DFT results

At the DFT (PBEsol) level, the (110) surface of Co2PdNi (space group Pmmm) (4.2 Å film) shows a theoretical band gap of 0.0 eV.
At the optB86b-vdW level, PaSO (space group F$\bar{4}$3m) shows a theoretical band gap of 0.0 eV.